Simulation summary

NNi<sub>3</sub>Pd (space group Pm-3m, No. 221) was studied in r2SCAN, where its unscreened plasma energy of free electrons equals 4.46 eV, its plasmonic quality −ε1/ε2 at 633 nm equals 0.44, its sunlight absorbed by an opaque piece equals 40 %, its daylight through a 10 nm film equals 41 % and its mean interband ε2 from 800 to 2500 nm equals 36.
Ga<sub>6</sub>Hf<sub>4</sub>Ir<sub>7</sub> (space group Im-3m, No. 229) was studied in r2SCAN, where its unscreened plasma energy of free electrons equals 2.08 eV, its lowest plasmon equals 20.90 eV, its sunlight absorbed by an opaque piece equals 49 %, its daylight through a 10 nm film equals 14 % and its mean interband ε2 from 800 to 2500 nm equals 22.
Sr3Pt7Au2 (space group R-3m) was studied in r2SCAN, where its unscreened plasma energy of free electrons equals 3.16 eV, its least unscreened plasma energy over polarisations equals 2.80 eV, its plasmonic quality −ε1/ε2 at 633 nm equals 0.27, its sunlight absorbed by an opaque piece equals 40 %, its daylight through a 10 nm film equals 24 % and its width of hyperbolic range equals 0.00 eV.
Within r2SCAN, AsNiRh (space group P4/nmm, No. 129) is found to have a unscreened plasma energy of free electrons of 3.31 eV, a least unscreened plasma energy over polarisations of 2.89 eV, a lowest plasmon of 19.74 eV, a sunlight absorbed by an opaque piece of 47 %, a daylight through a 10 nm film of 23 % and a width of hyperbolic range of 0.00 eV.
Ca<sub>2</sub>PSr (space group R-3m, No. 166) was studied in r2SCAN+rVV10, where its unscreened plasma energy of free electrons equals 1.84 eV, its least unscreened plasma energy over polarisations equals 1.64 eV, its lowest plasmon equals 9.37 eV, its plasmonic quality −ε1/ε2 at 633 nm equals 0.24, its sunlight absorbed by an opaque piece equals 59 % and its daylight through a 10 nm film equals 67 %.
Within r2SCAN, Ni2RhPdSi2 (space group P4mm) is found to have a unscreened plasma energy of free electrons of 3.79 eV, a least unscreened plasma energy over polarisations of 3.48 eV, a lowest plasmon of 19.20 eV, a sunlight absorbed by an opaque piece of 49 %, a daylight through a 10 nm film of 23 % and a width of hyperbolic range of 0.00 eV.
Ca<sub>2</sub>CuNi<sub>3</sub>Sn<sub>4</sub> (space group P-4m2, No. 115) was studied in r2SCAN, where its unscreened plasma energy of free electrons equals 4.91 eV, its least unscreened plasma energy over polarisations equals 4.12 eV, its lowest plasmon equals 13.81 eV, its plasmonic quality −ε1/ε2 at 633 nm equals 0.59, its sunlight absorbed by an opaque piece equals 38 % and its daylight through a 10 nm film equals 42 %.
MgPd4Bi (space group C2/m) was studied in r2SCAN, where its unscreened plasma energy of free electrons equals 5.36 eV, its least unscreened plasma energy over polarisations equals 4.80 eV, its lowest plasmon equals 12.66 eV, its plasmonic quality −ε1/ε2 at 633 nm equals 0.49, its sunlight absorbed by an opaque piece equals 34 % and its daylight through a 10 nm film equals 30 %.